Computed values

Within BLYP, the (001) surface of Hf2C in Fd-3m (13.8 Å film) is found to have a N(E) within ~0.2 eV of EF of 0.449 states/eV per atom.
Hf incorporated on the Zr sublattice (Hf_Zr) (site 1 of 2) in Zr3Ir2NiZn2Ga in Cm (1/9 substitution) was studied in HSE06 hybrid DFT, where its N(E) within ~0.4 eV of EF equals 0.502 states/eV per atom.
Sn4SSe2Te in P4mm was studied in PET-OMat-S (machine-learned potential), where its atomic volume equals 28.9 A^3/atom.
Cd incorporated on the In sublattice (Cd_In) (site 5 of 6) in In6Al2P5Sb3 in Pm (1/12 substitution) was studied in DFT (PBEsol), where its calculated energy of the lowest unoccupied state relative to the highest occupied state equals 0.000 eV.
Within HSE06 hybrid DFT, a neutral C interstitial in Ti3Pd2Al2 in R-3m (28-atom cell) is found to have a N(E) within ~0.4 eV of EF of 0.333 states/eV per atom, an electron spin polarization in an energy window around EF of 30.47 %, a net μ_spin per cell of 15.27 μB and a largest local magnetic moment (spin contribution) of 1.238 μB.
Within r2SCAN meta-GGA, Pb incorporated on the Sn sublattice (Pb_Sn) in stannite Cu2MnSnSe4 (1/4 substitution) is found to have a N(E) within ~0.4 eV of EF of 0.211 states/eV per atom, an electron spin polarization in an energy window around EF of 36.59 %, a net μ_spin per cell of 19.12 μB and a largest local magnetic moment (spin contribution) of 4.373 μB.
Neutral antisite Fe on the Sc sublattice (Fe_Sc) in scandium iron tin oxide (ScFe2SnO6) in R3 (40-atom supercell, referenced to the pure elements) was studied in HSE06 hybrid DFT (remark: doubtful: it includes the strain energy of another functional's geometry), where its formation enthalpy equals 5.23 eV.
A neutral C-on-N antisite (site 3 of 3) in Hf4Zr2CN5 in C2/m (36-atom cell, from the pure elements) was studied in r2SCAN meta-GGA, where its formation enthalpy equals 1.25 eV.